optB88-vdW//PBE0-D3(BJ) predicts that the gas-phase reaction Mo2F10 → 2 MoF5 (remark: not checked against measurements; a ground state's spin is unsure) has a dissociation enthalpy at 298 K of 104.9 kJ/mol. ωB97M-V//PBE0-D3(BJ) predicts that the gas-phase reaction [Ca(OtBu)2]2 → 2 Ca(OtBu)2 (remark: not checked against measurements) has a dissociation enthalpy at 298 K of 260.8 kJ/mol, a Gibbs energy of reaction at 298 K and 1 bar of 189 kJ/mol, a Gibbs energy of reaction at 500 K and 1 bar of 139 kJ/mol and a Gibbs energy of reaction at 700 K and 1 bar of 89 kJ/mol. ωB97M-V//PBE0-D3(BJ) predicts that the gas-phase reaction [GaCl]2 → 2 GaCl has a dissociation enthalpy at 298 K of 59.3 kJ/mol, a Gibbs energy of reaction at 298 K and 1 bar of 21 kJ/mol, a Gibbs energy of reaction at 500 K and 1 bar of -6 kJ/mol and a Gibbs energy of reaction at 700 K and 1 bar of -32 kJ/mol. PBE0-D3(BJ) gives the gas-phase reaction [Y(SiMe3)3]2 → 2 Y(SiMe3)3 (remark: not checked against measurements) a dissociation enthalpy at 298 K of 380.2 kJ/mol and a reaction entropy at 298 K and 1 bar of 277 J/(mol K). PBE0-D3(BJ) predicts that the gas-phase reaction [Zr(OiPr)4]2 → 2 Zr(OiPr)4 (remark: not checked against measurements) has a dissociation enthalpy at 298 K of 145.5 kJ/mol and a reaction entropy at 298 K and 1 bar of 292 J/(mol K). r2SCAN-D4//PBE0-D3(BJ) gives the gas-phase reaction [GaCl2(OiPr)]2 → 2 GaCl2(OiPr) (remark: not checked against measurements) a dissociation enthalpy at 298 K of 234.8 kJ/mol. ωB97M(2)//PBE0-D3(BJ) predicts that the gas-phase reaction [In(OMe)]2 → 2 In(OMe) (remark: not checked against measurements) has a dissociation enthalpy at 298 K of 158.4 kJ/mol. ωB97M-V//PBE0-D3(BJ) gives the gas-phase reaction [Ag(iPr-amd)]2 → 2 Ag(iPr-amd) (iPr-amd: N,N'-diisopropylacetamidinato) (remark: not checked against measurements) a dissociation enthalpy at 298 K of 292.3 kJ/mol, a Gibbs energy of reaction at 298 K and 1 bar of 220 kJ/mol, a Gibbs energy of reaction at 500 K and 1 bar of 171 kJ/mol and a Gibbs energy of reaction at 700 K and 1 bar of 122 kJ/mol. ωB97M(2)//PBE0-D3(BJ) gives the gas-phase reaction [BiCl3]2 → 2 BiCl3 (remark: not checked against measurements) a dissociation enthalpy at 298 K of 47.2 kJ/mol. CCSD(T)//PBE0-D3(BJ) gives the gas-phase reaction [HfBr4]2 → 2 HfBr4 (remark: not checked against measurements) a dissociation enthalpy at 298 K of 30.5 kJ/mol. r2SCAN-D4//PBE0-D3(BJ) predicts that the gas-phase reaction [MnI2]2 → 2 MnI2 (remark: not checked against measurements; a ground state's spin is unsure) has a dissociation enthalpy at 298 K of 143.1 kJ/mol. CCSD(T)//PBE0-D3(BJ) predicts that the gas-phase reaction [PbI2]2 → 2 PbI2 (remark: not checked against measurements) has a dissociation enthalpy at 298 K of 114.7 kJ/mol. r2SCAN-D4//PBE0-D3(BJ) predicts that the gas-phase reaction [BMe2(vinyl)]2 → 2 BMe2(vinyl) (remark: not checked against measurements; the dimer is a loose pair) has a dissociation enthalpy at 298 K of 14.5 kJ/mol. PBE0-D3(BJ) predicts that the gas-phase reaction [Ge(OMe)2]2 → 2 Ge(OMe)2 (remark: not checked against measurements) has a dissociation enthalpy at 298 K of 102.4 kJ/mol and a reaction entropy at 298 K and 1 bar of 194 J/(mol K). CCSD(T)//PBE0-D3(BJ) gives the gas-phase reaction [MoH5]2 → 2 MoH5 (remark: not checked against measurements) a dissociation enthalpy at 298 K of 350.6 kJ/mol. ωB97M-V//PBE0-D3(BJ) gives the gas-phase reaction [Ti(OEt)4]2 → 2 Ti(OEt)4 (remark: not checked against measurements) a dissociation enthalpy at 298 K of 121.8 kJ/mol, a Gibbs energy of reaction at 298 K and 1 bar of 42 kJ/mol, a Gibbs energy of reaction at 500 K and 1 bar of -9 kJ/mol and a Gibbs energy of reaction at 700 K and 1 bar of -56 kJ/mol. ωB97M-V//PBE0-D3(BJ) gives the gas-phase reaction [Hf(OH)4]2 → 2 Hf(OH)4 (remark: not checked against measurements) a dissociation enthalpy at 298 K of 147.5 kJ/mol, a Gibbs energy of reaction at 298 K and 1 bar of 78 kJ/mol, a Gibbs energy of reaction at 500 K and 1 bar of 30 kJ/mol and a Gibbs energy of reaction at 700 K and 1 bar of -17 kJ/mol. CCSD(T)//PBE0-D3(BJ) predicts that the gas-phase reaction [ZnCl(NH2)]2 → 2 ZnCl(NH2) (remark: not checked against measurements) has a dissociation enthalpy at 298 K of 175.7 kJ/mol. ωB97M(2)//PBE0-D3(BJ) gives the gas-phase reaction [InPh3]2 → 2 InPh3 (remark: not checked against measurements) a dissociation enthalpy at 298 K of 103.3 kJ/mol. ωB97M-V//PBE0-D3(BJ) predicts that the gas-phase reaction [La(OEt)3]2 → 2 La(OEt)3 (remark: not checked against measurements) has a dissociation enthalpy at 298 K of 224.7 kJ/mol, a Gibbs energy of reaction at 298 K and 1 bar of 152 kJ/mol, a Gibbs energy of reaction at 500 K and 1 bar of 100 kJ/mol and a Gibbs energy of reaction at 700 K and 1 bar of 49 kJ/mol. PBE0-D3(BJ) gives the gas-phase reaction [Hf(SMe)4]2 → 2 Hf(SMe)4 (remark: not checked against measurements) a dissociation enthalpy at 298 K of 187.5 kJ/mol and a reaction entropy at 298 K and 1 bar of 244 J/(mol K). PBE0-D3(BJ) predicts that the gas-phase reaction [Nb(OMe)5]2 → 2 Nb(OMe)5 (remark: not checked against measurements) has a dissociation enthalpy at 298 K of 127.5 kJ/mol and a reaction entropy at 298 K and 1 bar of 243 J/(mol K). PBE0-D3(BJ) predicts that the gas-phase reaction [MoCp(CO)3]2 → 2 MoCp(CO)3 (remark: not checked against measurements) has a dissociation enthalpy at 298 K of 168.1 kJ/mol and a reaction entropy at 298 K and 1 bar of 241 J/(mol K). CCSD(T)//PBE0-D3(BJ) predicts that the gas-phase reaction [AlMe2(NMe2)]2 → 2 AlMe2(NMe2) (remark: not checked against measurements) has a dissociation enthalpy at 298 K of 231.5 kJ/mol.